First-principles data

HSE06@PBE run on hexagonal Bi₂Ge₂Te₅ [P-3m1], under biaxial strain of -1.5% in the (0001) plane, other dimensions fixed finished: calculated band gap = 0.8 eV